Task: estimate the r2SCAN result for Cu substituting for Co at the coincidence interface of Si-terminated CoSi2(111) with N-terminated wurtzite AlN(000-1) (on the most loosely packed Co site, 1.10 nm²/solute, 9:13 matched surface cells, rotated 13.9°, AlN strained by 0.7%/0.7%) (remark: not checked against measurements; an idealized interface, with no sites tried inside the AlN).
Answer: E_seg relative to a substitutional site in bulk CoSi2 (negative if bound) -0.09 eV

Q: What does r2SCAN give for Mo substituting for Si at the coincidence interface of Si-terminated CoSi2(111) with β-Si3N4(0001) (substituting for Si 0.7 Å from the interface plane, one solute atom per 0.49 nm², matched at 4:1 surface cells, rotated by 0°, Si3N4 strained by -1.2% and -1.2%) (remark: not checked against measurements; an idealized interface, with no sites tried inside the Si3N4; depends on the coverage, as the cell is narrow)?
A: The E_seg relative to a substitutional site in bulk CoSi2 (negative if bound) is 0.49 eV.

Q: What does r2SCAN give for P substituting for Co at the Σ3 (112)[1-10] symmetric tilt grain boundary in fluorite CoSi2 (substituting for Co 1.1 Å from the boundary plane, one solute atom per 1.04 nm²) (remark: not checked against measurements)?
A: The E_seg relative to a substitutional site in bulk CoSi2 (negative if bound) is -0.52 eV.

Task: estimate the r²SCAN+rVV10 result for Mg substituting for Si at the coincidence interface of Si-terminated CoSi2(111) with two sheets of graphene (substituting for Si 4.6 Å from the interface plane, one solute atom per 1.10 nm², matched at 3:7 surface cells, rotated by 10.9°, graphene strained by 0.1% and 0.1%) (remark: not checked against measurements; an idealized interface, with no sites tried inside the graphene).
Answer: E_seg relative to a substitutional site in bulk CoSi2 (negative if bound) -0.11 eV

Task: estimate the r2SCAN result for Cl substituting for Si at the coincidence interface of Si-terminated CoSi2(111) with N-terminated WC-type TaN(0001) (substituting on the most compressed Si site, one solute atom per 0.86 nm², matched at 7:12 surface cells, rotated by 10.9°, TaN strained by -2.2% and -2.2%) (remark: not checked against measurements; an idealized interface, with no sites tried inside the TaN; a lower structure may exist; the clean interface may be only metastable; the solute relaxes over 1 Å off that site).
Answer: E_seg relative to a substitutional site in bulk CoSi2 (negative if bound) 1.01 eV

Q: What does RPBE give for C on a Si site at the Si-terminated CoSi2(111)/bcc Ta(110) coincidence interface (A = 1.22 nm² per solute, coincidence lattice of 5:8 surface meshes, azimuthal rotation 24.7°, Ta strained by 0.5% and -1.5%) (remark: not checked against measurements; an idealized interface, with no sites tried inside the Ta)?
A: The segregation energy at the most stable site, relative to a substitutional site in bulk CoSi2 (negative = favorable segregation) is -1.82 eV.